DFT results

Crystal, Symmetry, Theory, Volume [Å³ per atom]
trigonal TiWTaC3, "P3m1, no. 156", HISS, 10.3